Computed values

| crystal | theory | result |
|---|---|---|
| BiOF(001) [P4/nmm] on top of Zn3Mo2O9(001) [P2_1/m] | r2SCAN+rVV10 with HSE06 band edges | valence offset (film less substrate) -0.63 eV |
| Ca2Ta2O7(100) [Fd-3m] on top of La2SiO5(100) [P2_1/c] | r2SCAN+rVV10 with HSE06 band edges | valence offset (film less substrate) 0.62 eV; conduction offset (film less substrate) -1.91 eV |
| ScNiSb(110) [F-43m] on top of GeS(001) [Pnma] | r2SCAN+rVV10 with HSE06 band edges | valence offset (film less substrate) 0.48 eV; conduction offset (film less substrate) -0.85 eV |
| I41/amd HfSiO4(110) on P42/mnm FeF2(101) | r2SCAN+rVV10 with HSE06 band edges | valence offset (film less substrate) -2.42 eV; conduction offset (film less substrate) 1.16 eV |